crystal; symmetry; system; functional; remark; result
alpha-GaN; -; Al_Ga-Be_i, charge +2, Cs symmetry, atom: the defect's Be, with 3 N, 1 Al and 5 Ga as neighbours; r2SCAN meta-GGA; further local modes may be missing; "highest single-atom vibrational wavenumber with all other atoms frozen 754 cm-1; Einstein wavenumber along the intermediate principal axis (all other atoms fixed) 721 cm-1; lowest principal Einstein frequency of the atom with the rest of the lattice held fixed 502 cm-1"
NH2 adsorbed on bare tetragonal W2N(001), of the β-Mo2N type; -; coverage 0.68 per nm², intact; r2SCAN+rVV10; "this method missed its lab check; the surface is metastable, as it has a lower form"; adsorbate binding energy E_b (more negative = stronger binding) -3.88 eV
InAlP2 (P-4m2) containing 1.4×10²¹ C atoms/cm³ in place of 12.5% of the Al atoms; -; ordered alloy, neutral dopant supercell, cell not relaxed after doping (undoped r2SCAN lattice), m site, no spin-orbit; TASK on r2SCAN geometries; "not checked against measurements; another form is close in energy, and other methods may prefer it; one dopant per cell can't show mixed charge states"; free carriers per dopant in the host bands 0.00
zinc-blende GaAs; -; Sn_As, charge 0, spin 1/2, about C1 symmetry, nucleus: Sn with 4 Ga at 2.54 to 2.65 Å, part of the defect and with the most spin; DD-PBE0 on HSE06 geometries; "probably depends on the cell's size; sensitive to the k-mesh"; integrated spin magnetization in the atom's Voronoi volume 0.167 electrons
non-crystalline In-Zn oxide of metal composition In:Zn = 1:1; -; "O atom (bonded to 3 In and 1 Zn; 2.44 Å from the defect) at an O vacancy with one H 2.3 Å away (charge -1; as H on metal; the missing O was bonded to 1 In and 3 Zn; the metals nearest to the vacant site are In at 1.5 Å, Zn at 1.7 Å, Zn at 1.9 Å, Zn at 2.4 Å and Zn at 3.4 Å)"; r2SCAN meta-GGA; "not checked against measurements; a learned potential made the glass; it may ionize in a larger cell; metals trap two of the electrons, and in HSE06 such forms are almost never as stable as charge +1; without the cell's charged background, about 0.2 eV higher per unit of positive charge; with the core hole its sign may differ"; "initial-state O 1s binding energy relative to the average for oxygen in the defect-free film 0.45 eV; O 1s binding energy shift in the initial-state approximation, relative to the same atom without the defect 0.10 eV"
antimonselite (Sb2Se3); -; Bi_Sb, 4c site, 6-fold coordinated by selenium, average site–Se distance 2.95 Å; HSE06 hybrid DFT; -; "nearest-neighbour Bi–Se distance, charge state +2 2.77 Å; Bi off-site displacement, q = +2 0.51 Å"
orthorhombic Si2N2O; #36; N_O-O_N, lowest-energy structure taken separately for each charge; DD-r2SCAN; not checked against measurements; "relaxation volume in charge state 0 -0.6 Å3; rate of change of formation energy with (001) in-plane biaxial tensile strain at charge 0 -41 meV/%; formation energy change per unit tensile strain under [100] uniaxial stress, defect charge 0 -66 meV/%"
layered hexagonal AlN co-doped with 8.33 cat% Mg and 8.33 cat% Ti, held flat; -; in-plane lattice fixed to that of wurtzite (0001) at +3% biaxial strain, one Al40Mg4Ti4N48 special quasirandom structure; DFT-LDA; not checked against measurements; energy difference from the wurtzite film, E − E_film(wurtzite) 88.3 meV per formula unit
surface reaction MoO2Cl2* → MoO2Cl* + Cl* over Si-terminated Mo3Si(110) with a preadsorbed Cl density of 7.4 per nm²; -; slab area 1.35 × 10⁻¹⁴ cm² per cell; RPBE//rev-vdW-DF2; "the barrier may be too high, as the path starts above the reactants' lowest state; the layer rearranges into a higher form than its reference, and a lower one may exist; the saddle is mainly another motion than the bond's breaking"; "energy of the activated complex relative to the reactant in the gas phase 3.28 eV; transition-state destabilisation relative to the clean surface, both energies referenced to the gas (positive = less stable) 4.26 eV"
the reaction Ir(hfac)(CO)2* → Ir(CO)2* + hfac* on Ir(211) precovered with 7.7 O per nm²; -; 1.82 nm² cell, hfac: hexafluoroacetylacetonate; r2SCAN+rVV10//rev-vdW-DF2; the same calculation in rev-vdW-DF2 missed its lab check on clean surfaces' barriers; "E_a from the adsorbed reactant 1.01 eV; energy of the activated complex relative to the reactant in the gas phase -1.00 eV"
O-doped Si (Fd-3m, 3.9×10²⁰ cm⁻³, 0.781 at.% substitutional O); -; periodic doping, neutral dopants in a C_2v configuration, cell held at the pristine r2SCAN size and shape, no spin-orbit interaction; LAK on r2SCAN geometries; not checked against measurements; "doping-induced shift of the lowest VBM-derived level -0.061 eV; spectral weight in the lowest-energy level arising from valence band edge splitting 59 %; doping-induced shift of the second-lowest sublevel of the split valence band edge 0.020 eV; spectral weight carried by the second-lowest component of the split valence band maximum 32 %"
amorphous InGaZnO4 with 6.9 OH per nm²; -; band of the O-H stretch of OH bonded to Ga and In (one mode per cell) at the reacting site before the step O-H* + ZnEt2 → O-ZnEt* + C2H6, 1.2 nm² cell; GGA-PBEsol; "such values missed their lab check in r2SCAN+rVV10; one small patch, and a learned potential made the glass"; vibrational frequency in the harmonic approximation 3700 cm-1
N on Si's site with added H near the interface of nitrided SiO2 on Si(001); -; 4.2 Å from interface 1 on the Si side; HSE06 hybrid DFT; one site in one model; spin-only total magnetic moment of the supercell, charge state 0 0.00 μ_B
ordered Hf0.5Zr0.5O2; #2; Pd_Zr, atomically ordered alloy; r2SCAN with HSE06 band edges; "less sure for a partly filled d or f shell; a charge may not be stable; the host's gap may be too narrow"; "charge-state transition level (0/-) referenced to the VBM 2.46 eV; charge-state transition level (0/-) under the CBM 2.92 eV; charge-state transition level (-/2-) referenced to the VBM 2.53 eV; charge-state transition level (-/2-) under the CBM 2.85 eV"
unsaturated bond on a Si atom bonded to three O atoms, close to the interface of SiO2 on Si0.5Ge0.5(001) strained to match Si; -; 3.6 Å into the amorphous SiO2 from interface 2, total charge 0, reaction: Si-F + H2O → Si-OH + HF; RPBE; "one path at one site in one model; the products have a lower arrangement; not checked against measurements"; "E_TS − E_FS 0.48 eV; E_FS − E_IS 0.75 eV"
InGaZnO4 (R3m) containing 1.4×10²¹ cm⁻³ of Sc_Ga defects (11.1% of Ga sites); -; periodically doped crystal, Ga and Zn segregated by layer, neutral dopants, cell held at the pristine r2SCAN size and shape, no spin-orbit interaction; TASK on r2SCAN geometries; not checked against measurements; "centre of the Sc d level in the conduction band measured from the top of the valence band 6.00 eV; offset from the valence band maximum to the low-energy edge of the scandium d resonance in the conduction band 5.76 eV; maximum energy of the Sc d band within the conduction band (VBM = 0) 6.28 eV; filling fraction of the Sc d band within the conduction band 0.0 %; Sc site-projected character of the CB-resonant Sc d state 67 %"
O vacancy near the a-HfO2/monolayer-MoS2 interface; -; 6.1 Å into the amorphous HfO2 from interface 1, total charge +2, reaction: H in the O vacancy + H on a nearby anion → the vacancy + H2; HSE06+D3(BJ); "one path at one site in one model; the reactants have a lower arrangement; not checked against measurements"; energy barrier from the initial state to the transition state 0.40 eV
amorphous 5:1:6 indium-gallium-zinc oxide; -; In atom (bonded to 6 O at 2.07 to 2.35 Å), defect-free, melt-quenched sample 5; r2SCAN meta-GGA; "such values missed their lab check, which had only other elements; a learned potential made the glass"; "¹¹⁵In NMR quadrupolar coupling parameter C_Q -209 MHz; EFG asymmetry parameter η 0.62"
zinc blende AlN with Be on 4.17% of the cation sites and Si on 4.17% of the cation sites; -; stress-free, one quasi-random Al44Be2Si2N48 cell; r2SCAN+rVV10; not checked against measurements; a-axis lattice parameter 4.343 Å
H loss from adsorbed Si3H8 to give SiH3SiHSiH3* and H* on the Ni/Si termination of NiSi(111) after preadsorption of 8.6 CO/nm²; -; slab area 1.16 × 10⁻¹⁴ cm² per cell; harmonic transition-state theory on optB88-vdW//rev-vdW-DF2; "the same calculation in rev-vdW-DF2 missed its lab check on clean surfaces' barriers; the barrier may be too high, as the path starts above the reactants' lowest state; the surface itself rearranges; the layer rearranges into a higher form than its reference, and a lower one may exist"; log10 of the reactive sticking probability at 300 °C, assuming no blocking by the layer -16.6
surface reaction RuCl2(CO)3(ads) + AlH2(ads) → RuCl(CO)3(ads) + AlH2Cl(ads) on Al/Ru-terminated RuAl(110); -; -; rev-vdW-DF2; this method puts whole depositions too far uphill; energy change of the surface reaction, each species adsorbed on its own -1.55 eV
reaction Ru(CH2CHCHCH2)(PhEt)* → Ru(CH2CHCHCH2)* + PhEt* on Ru(0001) precovered with 7.5 H per nm²; -; 1.59 nm² cell, PhEt: ethylbenzene; harmonic transition-state theory on rev-vdW-DF2; "this method missed its lab check on clean surfaces' barriers; a bond is so stretched that an adsorbate may be little more than its pieces; may be too fast, as any rise to the separated fragments isn't counted"; "log10(k_1/s⁻¹), forward step, T = 200 °C 12.6; log10(k_1/s⁻¹), forward step, T = 300 °C 12.6; log10(k_1/s⁻¹), forward step, T = 400 °C 12.6"
Mo_Al defect near the amorphous Al2O3/1L MoS2 interface; -; 2.0 Å into the amorphous Al2O3 from interface 1, at a site bonded to 4 O, Fermi level at the VBM of monolayer MoS2, against bcc Mo and fcc Al; HSE06+D3(BJ); "one site in one model; includes a wider rearrangement of the stack; the defect moves or rebonds away from this site; not converged with the cell's size; an unsure charge correction; a hybrid's energy for a metal is a doubtful reference; not checked against measurements"; formation energy of the defect with charge q = +3 0.26 eV
hexagonal WC; #187; structure type WC, shear plane (0001), shear direction [1-100], constant 8 GPa confining pressure, otherwise relaxed, stress and strain zeroed after hydrostatic loading; r2SCAN meta-GGA; -; "smallest tungsten–carbon separation at maximum stress between atoms that were neighbours at zero strain 2.06 Å; largest separation of initially neighbouring tungsten and carbon atoms at the highest stress reached 2.46 Å"